Simulation summary

The V_Mo–N complex in Mo<sub>2</sub>C (molybdenum carbide) (Pbcn) was studied in RPBE on rescaled r2SCAN geometries (remark: not checked against measurements; the lowest interstitial has a host atom off its site, which may take a high barrier to reach; in the undisturbed crystal it would dissolve less, bind to vacancies more strongly and perhaps move faster), where its base-10 logarithm of the number of vacancies per host atom needed to bind half of the nitrogen atoms at 100 °C equals -13.7, its base-10 logarithm of the number of vacancies per host atom needed to bind half of the nitrogen atoms at 400 °C equals -7.6 and its base-10 logarithm of the number of vacancies per host atom needed to bind half of the nitrogen atoms at 800 °C equals -4.8.